We ran r2SCAN meta-GGA on the 10 O atoms (those within 4 Å of the defect) at interstitial H (charge -1; as H on metal; nearest metals Ga at 1.5 Å, Ga at 2.5 Å, Zn at 2.8 Å, Ga at 3.3 Å and Ga at 3.4 Å) in amorphous InGaZnO4 of low density (5.53 g/cm³) (remark: not checked against measurements; a learned potential made the glass; usually not the lowest form at this charge; includes a lasting rearrangement of the glass; without the cell's charged background, about 0.2 eV higher per unit of positive charge) and found that its mean initial-state chemical shift in O 1s binding energy with respect to the same sites in the defect-free host is -0.05 eV.